Compound; Functional; Formation energy with the atom's chemical potential taken in crystalline Si [eV]; Em [eV]
interfacial Si hopping in Si(111)/SiO2 (model A, entry 18, path Si(0)-Si(+1)-O, Si-Si = 2.39 Å, Si-O-Si = 135 deg); PET-MAD (a learned potential); 2.81; 0.24